First-principles data

Q: What does DFT (r2SCAN) give for TaNb2VN in P4/mmm?
A: The mean Ta Bader volume is 19.7 Å3, the mean Nb Bader volume is 16.0 Å3, the mean V Bader volume is 11.8 Å3 and the mean N Bader volume is 9.8 Å3.